Calculated properties

* clean Ru(0001) compared with amorphous SiO2 with an OH density of 4.1 nm⁻², initial uptake of bis(2,4-dimethylpentadienyl)ruthenium after the inhibitor bis(dimethylamino)dimethylsilane (100 Pa; a full layer wherever it stays), precursor pressure of 10 Pa: transition-state theory on rev-vdW-DF2//r²SCAN+rVV10 (no better than guessing on published processes) (remark: this method missed its lab check on sticking probabilities; first steps on ideal surfaces, not a film's selectivity; one patch of a glass that a learned potential made; the slab has a lower form; this approach missed its lab check on selectivity; uptake on Ru(0001) may be too high; uptake on SiO2 is rough) log10 of the uptake rate on Ru(0001) over that on SiO2 (150 °C) -2.4, log10 of the uptake rate on Ru(0001) over that on SiO2 (250 °C) -2.2